DFT results

Within EAM (force field), CuAl8 [I4/mmm] is found to have a single-crystal elastic constant C44 of 57.60 GPa, a ν_H of 0.341, an isotropic aggregate V_P of 6.708 km/s, a transverse sound velocity v_t of the polycrystalline aggregate of 3.295 km/s and a Debye characteristic temperature from elastic data of 447.6 K.